Calculated properties

CCSD(T)//ωB97X-D3(BJ) predicts that the gas-phase ion-pair formation e⁻ + La(OH)(OEt)2 → La(OEt)2⁺ + OH⁻ + e⁻ (remark: not checked against measurements) has a 0 K thermochemical limit for the reaction of 8.10 eV.
r2SCAN+rVV10 gives a surface In atom (bonded to 5 O, and to N of the adsorbate; 1.6 Å below the adsorbate-free surface's top heavy atom) beside the adsorbed product of the step O-H* + ZrCp(NMe2)3 → O-Zr(C5H5)(NMe2)2* + HNMe2 on hydroxylated bixbyite In2O3(111), with 3.4 bridging OH per nm² (coverage 0.56 per nm²) (remark: the product may have lower forms) a d<sub>min</sub>(In–O) of 2.12 Å, an In-O bond length (max) of 2.28 Å and an In–N bond length to the adsorbate of 2.44 Å.
LDA gives the MgI<sub>2</sub>/MgI<sub>2</sub> bilayer in AbC CbA registry with the top layer rotated in plane by 180° (site order: bottom to top, uppercase = anion) (remark: not checked against measurements) a relative energy ΔE (reference: AbC AcB stacking) of 56.35 meV per unit cell and a d<sub>int</sub> (distance between the layers' facing atomic planes) of 4.109 Å.
GGA-PBEsol gives a (110)-oriented CaTiO<sub>3</sub>/CaHfO<sub>3</sub> perovskite superlattice (1 cation planes alternating with 1, at zero stress, P21/c space group, pseudo-cubic axes ordered a ≤ b) (remark: the same calculation in PBEsol on the r2SCAN+rVV10 structure missed its lab check) an optical dielectric constant along the a axis of 5.09, a high-frequency dielectric constant along b of 5.03 and a high-frequency dielectric constant along c of 4.76.
ωB97M-V//r2SCAN+rVV10 gives the reaction Ga(C2H5)2* → GaC2H5* + H* + C2H4(g) (β-hydride elimination; the group's β H atom goes to a surface Ga atom that is three or more bonds from its site) at two bonded surface atoms (Ga-H and As-Ga(C2H5)2) on otherwise adsorbate-free GaAs(110) surface (1.35 nm² slab cell) (remark: not checked against measurements) a ΔE<sub>rxn</sub> (separated products) of 1.49 eV, a reaction energy ΔE before by-product desorption, products adsorbed of 0.88 eV and a desorption energy E<sub>des</sub> (gaseous product) of 0.61 eV.
r2SCAN+rVV10 gives the reaction NH2N(CH3)2(g) → NH2* + N(CH3)2* (dissociative adsorption; NH2 goes to the Al rest atom and N(CH3)2 to the Al adatom) at an adatom and the nearest rest atom (bare Al and bare Al) on clean AlN(0001)-2×2 with Al adatoms (1.00 nm² cell) a length of the new N-Al bond in the product (shorter of two) of 1.80 Å and a length of the new N-Al bond in the product (longer of two) of 1.91 Å.
r2SCAN+rVV10 predicts that the reaction N-H* + N-Al(NH2)2* → (N)2Al(NH2)* + NH3 (condensation; following N-H* + AlMe3 → N-AlMe2* + CH4 and then N-AlMe2* + NH3 → N-AlMe(NH2)* + CH4 and then N-AlMe(NH2)* + NH3 → N-Al(NH2)2* + CH4; the grafted Al is bonded to one N and two NH2 of the surface) on β-Si3N4(0001) with 6.0 NH2 and 6.0 NH per nm² (1.50 nm² cell) (remark: not checked against measurements) has a reaction energy to the separated products of 1.32 eV, a ΔE<sub>r</sub> (to separated products, best site found) of 0.38 eV, a reaction energy to the bound products, pre-desorption of 0.52 eV and a desorption energy of the gaseous byproduct of 0.80 eV.
RPBE on r2SCAN geometries gives the recoil ejection of HCl from the surface of hydroxylated monoclinic HfO2(001), with 7.6 bridging OH per nm², then modified (added HCl: 7.6 per nm²) (kick to the intact HCl along +normal (outward), no covalent anchoring, Cl topmost atom, cell area 1.06 nm², 0 K) (remark: not checked against measurements) an energy to remove a neutral HCl fragment to infinity without any relaxation of 0.10 eV.
rev-vdW-DF2 on r2SCAN+rVV10 geometries gives the reaction Si-O + H2 → Si-H + H-O of one molecule with one Si-O bond in amorphous SiO2 of low density (lowest found in a search over such bonds) (remark: the same calculation in r2SCAN+rVV10 missed its lab check on reaction energies; the glass is a bond-switching model) a product-state energy with the free molecule plus empty glass as the zero of energy (negative = more stable) of 0.55 eV.
r²SCAN gives V_Ga near the interface of SiO<sub>2</sub> on polar GaN surfaces (1.2 Å into GaN from interface 2, N-face GaN (000-1) / SiO<sub>2</sub>, 4-fold N coordination) (remark: one site in one model; the defect moves or rebonds away from this site; includes a wider rearrangement of the stack; not converged with the cell's size; the same calculation in HSE06 missed its lab check) an effective electron correlation energy, U_eff, of the defect in charge state 0 of 0.67 eV and an effective electron correlation energy, U_eff, of the defect in charge state -1 of -0.34 eV.
G₀W₀@r2SCAN + r2SCAN+rVV10 relaxation energies gives a H substitutional on As in ordered AlSb<sub>0.75</sub>As<sub>0.25</sub> in P-43m, No. 215 (ordered phase of the alloy) (remark: spin-orbit coupling matters here, and is left out; a charge may not be stable; not converged with the cell's size; not checked against measurements) a transition level ε(-1/0) measured from the VBM of 1.29 eV and a transition level ε(-2/-1) measured from the VBM of 1.25 eV.
LAK on r2SCAN geometries gives a Zn atom (bonded to 4 O; 3.73 Å from the defect) at an O vacancy holding two H (charge +2; as one H on metal and a hydroxyl; the missing O was bonded to 3 In and 1 Zn; nearest metals Zn at 1.9 Å, In at 2.1 Å, In at 2.2 Å, Ga at 3.7 Å and In at 3.8 Å) in amorphous In-Ga-Zn-O (In:Ga:Zn = 2:1:2) (remark: such values missed their lab check; a learned potential made the glass) a C_Q(⁶⁷Zn) of 16.1 MHz.
optB86b-vdW on r2SCAN geometries gives dissolved Ir in Al in Fm-3m (remark: the same calculation in r2SCAN missed its lab check on differences between solutes) an equilibrium vacancy-mechanism diffusion activation energy Q, measured from its lowest-energy site of 1.94 eV.
HSE06 ΔSCF on r2SCAN geometries predicts that a H–Ti defect pair (H<sub>i</sub>–Ti<sub>Si</sub>) in 4H-silicon carbide (4H polytype, charge -1, on the Si site with 4 C at 1.88 to 1.89 Å, atom: C with 3 Si at 1.84 to 1.86 Å and 1 Ti at 2.02 Å, 2.0 Å from the defect) (remark: such values missed their lab check) has a C 1s XPS chemical shift vs. the equivalent site in the defect-free crystal of -1.06 eV and a C 1s core-level binding energy shift relative to the average over C sites in the perfect crystal of -1.08 eV.
HSE06 on r2SCAN geometries predicts that an O atom (bonded to 1 Ga and 2 Zn; 3.16 Å from the defect) at an O vacancy (charge 0; the missing O was bonded to 1 In, 1 Ga and 2 Zn; nearest metals In at 1.5 Å, Zn at 1.8 Å, Ga at 2.0 Å, Zn at 2.5 Å and Ga at 3.6 Å) in amorphous In-Ga-Zn-O (In:Ga:Zn = 1:3:2) (remark: such values missed their lab check; a learned potential made the glass) has a ¹⁷O quadrupole coupling constant (C_Q) of 4.06 MHz.
rev-vdW-DF2 predicts that the band of the antisymmetric stretch of H bonded to Ru and Si (one mode per cell) at the reacting site after the step Si-H* + Ru(EtCp)(dmpd) → Si-Ru(EtCp)* + Hdmpd (dmpd = 2,4-dimethylpentadienyl) on H-terminated Si(100)-(2×1) (one H per dimer atom) (lateral cell size 1.2 nm²) (remark: the product may have lower forms) has a harmonic normal-mode frequency of 1029 cm^-1.
r²SCAN predicts that interfacial Mg in the Mo(110)/N-TiN(111) coincidence interface (N-terminated TiN) (most energetically favourable site, 1 impurity atom per 0.98 nm², cell matching 14:13, misorientation 0.8°, strain on TiN 0.2%/-2.7%) (remark: an idealized interface, with no sites tried inside the TiN) has a minimum Mg-N distance from the solute of 2.11 Å, a minimum Mg-Mo distance from the solute of 2.70 Å, a net atomic charge of the Mg solute (Bader) of 1.65 e and a Voronoi cell volume of the Mg solute of 13.7 Å3.
HSE06 on r2SCAN geometries predicts that an O atom (bonded to 2 In and 2 Zn at 1.88 to 2.43 Å) in InGaZnO<sub>4</sub> (amorphous, quench rate = 3 K/ps) (defect-free, melt-quenched sample 6) (remark: such values missed their lab check; a learned potential made the glass) has a ¹⁷O quadrupole coupling constant (C_Q) of 4.38 MHz.
LDA gives oxygen-deficient Y-doped rutile TiO<sub>2</sub> (2 Ti-site Y and 1 O vacancy in 8 f.u.) (fully strained (110) epilayer on MoO<sub>2</sub>, lowest-energy configuration sampled, SG C2, axes as in ideal rutile, a ≤ b) (remark: not checked against measurements; the rutile cell is partly reconstructed; functionals give different space groups; for one orientation of the dopants; the film keeps a shear from its dopants' order) a cell length a of 5.103 Å, a b-axis lattice constant of 5.103 Å and a unit-cell edge length c of 2.763 Å.
HSE06 ΔSCF on r2SCAN geometries predicts that an O atom (neighbours Zn at 1.97 Å (which has 4 O), In at 2.04 Å (4 O), In at 2.10 Å (6 O); 2.36 Å from the defect) at interstitial H (charge -1; as H on metal; nearest metals Zn at 1.6 Å, Zn at 1.7 Å, Zn at 2.0 Å, Zn at 2.6 Å and Zn at 3.4 Å) in indium zinc oxide (amorphous, 1 In per 3 Zn) (remark: not checked against measurements; a learned potential made the glass; usually not the lowest form at this charge; without the cell's charged background, about 0.2 eV higher per unit of positive charge) has an O 1s XPS binding energy shift vs. the mean over O atoms in the defect-free film of -0.49 eV.
r2SCAN on r2SCAN+rVV10 geometries gives an unsupported (001) nanosheet comprising 6 cationic layers of orthorhombic Pca21-ZrO<sub>2</sub> ([001] polar axis, 1×2 in-plane cell, 3 F⁻ per 53 Å² cell added to the positive side, each paired with one F replacing O on the negative side) (remark: not checked against measurements; it may have no barrier to the lower form; only metastable) a vacuum level offset ΔE<sub>vac</sub> (positive polar face minus negative polar face) of -0.31 eV.
RPBE ΔSCF on r2SCAN+rVV10 geometries predicts that a C atom (bonded to H and 2 C; one of 3 alike) of intact adsorbed pyridine on bare Cu(111) (coverage 1.14 per nm²) (remark: not checked against measurements; a charge-transfer final state, so the main line may lie higher) has a core-level C 1s binding-energy shift (relative to C bonded to H and 2 C in gaseous pyridine, a mean over 3 such atoms, after adding the adsorbate-free surface's work function) of -1.14 eV.
r²SCAN predicts that a Si–Ag defect pair (Si<sub>Zn</sub>–Ag<sub>Zn</sub>) in zinc oxide (charge +2, C1 symmetry, local vibrational mode: the 3rd highest of 4) has a fraction of the mode's kinetic energy localized on the defect's Si atom of 0.44, a proportion of the vibrational mode's kinetic energy carried by an O neighbour 1.67 Å away from the Si of the defect (greatest share of 3 such neighbours) of 0.31, a fractional contribution to the mode's kinetic energy from the 2nd largest contributor of 3 oxygen atoms 1.67 Å from the defect's silicon of 0.19, a mode kinetic energy fraction on O at 1.67 Å from the defect Si atom (3rd highest value among 3 such neighbors) of 0.03 and an angle between the c axis and the displacement of the defect Si atom of 25 deg.
RPBE//rev-vdW-DF2 predicts that the reaction Ni(iPr-amd)2* → Ni(iPr-amd)* + iPr-amd* on Al/Ni-terminated NiAl(110) precovered with 21.9 Ni per nm² (1.64 nm² cell, iPr-amd: N,N'-diisopropylacetamidinate) (remark: the barrier may be far too high, as the path may not begin at the reactant's lowest pose; the surface itself rearranges; may include the slab's own magnetism; the program warned about an electronic state) has an apparent activation barrier, referenced to the gas-phase reactant of -0.68 eV.